Computed values

At the RPBE level, the (0001) ScInO3 surface [R-3] (film thickness 18.9 Å) shows an ionization energy of 5.96 eV.

At the r2SCAN level, Cd2Hg2SeTe3 [Cm] shows an atomic volume of 33.9 A^3/atom.

According to revTPSS, the (110) rock salt lead(II) selenide surface [Fm-3m] (film thickness 11.0 Å) has an ionization energy of 4.49 eV.

According to PBE+D3(BJ), Bi2Sb2Te3S3 [Cm] has an atomic volume of 28.6 A^3/atom.